Calculated properties

Formula; Space group; Theory; Formation energy referenced to the P63/mmc phases of LaHCl2 and LaFCl2 [meV atom⁻¹]
orthorhombic La4HF3Cl8; Imm2, No. 44; r²SCAN+D3(BJ); 2.318